DFT results

[PET-OMat-S (machine-learned potential)] BaAu2 (I41/amd), (110) surface, 6.3 Å film: surface energy per unit area = 0.4 J m⁻²
[MS-PBEl] Rh₈InGaAl₆ (I4/mmm) (remark: doubtful: it includes the strain energy of another functional's geometry): E_f = -1.0 eV/atom
[DFT (r2SCAN)] Pd₉Sn₂Bi (P4/mmm): DOS within ~0.4 eV of EF = 0.341 states/eV per atom
[hybrid DFT (HSE06)] Ta4Al5 (I4/mmm), (100) surface, 8.8 Å film: computed Eg = 0.0 eV
[DFT (PBEsol)] uranyl difluoride, S at the F position (SF) in a sheet, 1/14 substitution: cell parameter a = 4.217 Å, thickness between the outermost atoms = 3.834 Å, mean distance between the dopant and its 6 nearest neighbours = 2.730 Å, areal strain based on area per atom = 1.267 %
[hybrid DFT (HSE06)] CoPt₂Ni (R3̄m), (112̄0) surface, 5.3 Å thick (remark: doubtful: it includes the strain energy of another functional's geometry): surface energy per unit area = 2.0 J m⁻²
[DFT (PBEsol)] NaScPb₂O₆ (R3), Bi at the Pb position (BiPb) (site 1 of 2), 1/6 substitution: substitutional energy = -0.3 eV
[DFT (PBEsol)] V₄Al₅ (I4/mmm): C33 = 190.8 GPa, C44 = 68.57 GPa, νH = 0.303, longitudinal sound speed in the polycrystalline material = 7.163 km/s, speed of sound (shear waves, polycrystal) = 3.805 km/s, θD^el = 524.0 K